DFT results

C<sub>11</sub>H<sub>9</sub>AuCl<sub>3</sub>N in No. 2; r2SCAN+rVV10; magnitude of e²qQ/h at the Au site: 111 MHz; highest pure quadrupole resonance frequency of gold: 58.3 MHz
MgPd6Au2 in P42/mnm; r²SCAN; magnitude of e²qQ/h at the Au site: 86.4 MHz; highest pure quadrupole resonance frequency of gold: 43.5 MHz
Ti<sub>3</sub>VTe<sub>8</sub> in No. 166; r2SCAN+rVV10; magnitude of e²qQ/h at the V site: 6.08 MHz; highest pure quadrupole resonance frequency of vanadium: 1.24 MHz
LiMg<sub>4</sub>Os<sub>2</sub>H<sub>13</sub> in No. 194; r²SCAN; magnitude of e²qQ/h at the Os site: 1.77 MHz; highest pure quadrupole resonance frequency of osmium: 0.887 MHz
BaMgAs2 in Fmm2; r2SCAN+rVV10; magnitude of e²qQ/h at the Mg site: 1.12 MHz; highest pure quadrupole resonance frequency of magnesium: 0.336 MHz
Ca2Ir3AuGe4 in P-4m2; r²SCAN; magnitude of e²qQ/h at the Au site: 200 MHz; highest pure quadrupole resonance frequency of gold: 99.8 MHz
SrHgPaBr<sub>6</sub> in No. 163; r2SCAN+rVV10; magnitude of e²qQ/h at the Hg site: 5.09 MHz; highest pure quadrupole resonance frequency of mercury: 2.54 MHz
MgRh2IrO6 in R3; r²SCAN; magnitude of e²qQ/h at the Ir site: 626 MHz; highest pure quadrupole resonance frequency of iridium: 313 MHz
La<sub>6</sub>RuIn<sub>2</sub> in No. 189; r²SCAN; magnitude of e²qQ/h at the In site: 278 MHz; highest pure quadrupole resonance frequency of indium: 46.4 MHz
LiNd2IrO6 in P21/c; r²SCAN; magnitude of e²qQ/h at the Ir site: 480 MHz; highest pure quadrupole resonance frequency of iridium: 242 MHz
CsOs(PO<sub>4</sub>)<sub>2</sub> in No. 147; r²SCAN; magnitude of e²qQ/h at the Os site: 61.3 MHz; highest pure quadrupole resonance frequency of osmium: 31.6 MHz
MnCoGa2 in I4/mmm; r²SCAN; magnitude of e²qQ/h at the Co site: 78.1 MHz; highest pure quadrupole resonance frequency of gallium: 7.10 MHz